Simulation summary

With PBEsol, we obtain for the (11-20) surface of PbAgDy [P6_3mc] (4.8 Å film) a net spin moment of 1.59 μ_B/atom.

Calculations on a 2D sheet of HfSeH2 [R-3m] (3 layers) with rev-vdW-DF2 yield a CBM effective mass of 0.60 mₑ.

With r2SCAN, we obtain for the (11-20) surface of Zr2SbP [P63/mmc] (5.7 Å film) a surface formation energy of 1.54 J/m^2.

With PBEsol, we obtain for Fr2Se [Fm-3m] a ΔEf of -0.99 eV per atom.

Calculations on a neutral Cl vacancy in KLiCu2Cl4 [I222] (32-atom cell) with r2SCAN+D3(BJ) yield a net spin magnetization integrated over the cell of 1 μ_B.

Calculations on the (010) surface of AlIn4P2Sb3 [Cm] (6.5 Å film) with HISS yield an electron affinity χ of 4.43 eV.

Calculations on Si replacing Al in Al2Pt3Zr [P6_3/mmc] (1 in 12) with PBEsol yield a substitution energy E_sub of 0.67 eV.

With PET-OMAD-S (machine-learned potential), we obtain for MgCaSrAsSb [Cmc2_1] a ΔEf of -1.02 eV per atom.

Calculations on Pb replacing Ga (site 3 of 5) in Ga5P4Sb [Cm] (1 in 15) with r2SCAN yield a cell length a of 13.25 angstrom, a unit-cell parameter b of 3.961 angstrom, a unit-cell parameter c of 9.805 angstrom, a doped-site bond distance d_avg, averaged over the 4 nearest neighbours of 2.754 angstrom and a change in average atomic volume of 2.566 %.

With HSE06, we obtain for V substituting for Cu in delafossite LaCuO2 [R-3m] (1 in 8) a calculated width of the largest electronic gap close to EF of 1.161 eV, a calculated gap between the highest occupied and lowest unoccupied levels of 1.161 eV and a net spin magnetization integrated over the cell of 2 μ_B.

Calculations on the (001) surface of Co2Fe8Si [C2/m] (11.9 Å film) with r2SCAN+rVV10 yield a net spin moment of 2.29 μ_B/atom.

With PET-OMat-S+D3(BJ) (machine-learned potential), we obtain for the (100) surface of AlB2PAs2 [Imm2] (3.5 Å film) a surface formation energy of 1.09 J/m^2.